First-principles data

When Si_Hf–V_O pair at the 180° (010) DW in polar o-phase HfO2 (Pca2_1) (unreversed tetragonal mode, in-register polar layers, q = 0, pair at nonpolar parent positions (0, 0, 0) and (0.25, -0.25, 0.25), O site (CN = 3), A_DW = 53 Å² per pair) is calculated with LDA on r2SCAN+rVV10 geometries (remark: not checked against measurements; the defect partly reverses its neighbours), the energy difference between the two domains (absolute value) is 0.406 eV.